DFT results

We ran PBEsol on a two-dimensional crystal of tin(IV) sulfide (εxx = +4%, other strain components zero, x ∥ shortest lattice vector) and found that its energy relative to the unstrained cell is 12.25 meV/atom and its uniaxial stress, positive in tension is 2.567 N/m.